Compound, System, Functional, Remark, Result
a stack of HfO2/SiO2 on Si(110), "interface 2, the first interface of SiO2 with HfO2", DFT-r2SCAN, one small model of the interface; the same calculation in HSE06 missed its lab check, valence band offset (VBM of amorphous SiO2 less that of amorphous HfO2) -0.75 eV; conduction band offset (CBM of amorphous HfO2 less that of amorphous SiO2) -1.16 eV
stack of Si3N4 on the polar faces of GaN, "interface 2, GaN with N polarity, (000-1) plane, adjoining Si₃N₄", TASK, one small model of the interface; the same calculation in HSE06 missed its lab check, valence band offset (VBM of GaN less that of amorphous Si3N4) -0.37 eV; conduction band offset (CBM of amorphous Si3N4 less that of GaN) 1.77 eV
a stack of SiO2 on the polar faces of 4H-SiC (model 2), "interface 1, the Si face, (0001), of 4H-SiC against SiO2", TASK, one small model of the interface; the same calculation in HSE06 missed its lab check, valence band offset (VBM of 4H-SiC less that of amorphous SiO2) 2.03 eV; conduction band offset (CBM of amorphous SiO2 less that of 4H-SiC) 3.51 eV
SiO₂ film on Si(001), IF1, TASK, one small model of the interface; the same calculation in HSE06 missed its lab check, valence band offset (VBM of Si less that of amorphous SiO2) 3.39 eV; conduction band offset (CBM of amorphous SiO2 less that of Si) 4.10 eV